Crystal	Case	Method	Remark	Net Rh growth per cycle (100 °C) [atoms/nm²]
thermal Rh ALD on a Rh(111) surface with MeCpRh(CHD) as precursor and H₂O₂ as co-reactant	doses: 10 Pa for 2 s then 100 Pa for 10 s, with 5 s purges, chd: 1,3-cyclohexadiene	a mean-field microkinetic model on optB88-vdW//rev-vdW-DF2 (worse than guessing on published processes)	this model missed its lab check; the model has no sink for the precursor's carbon, so any that stays limits growth; no growth of Rh, with solid C favoured; that may be false, as this functional puts deposition too far uphill	0.00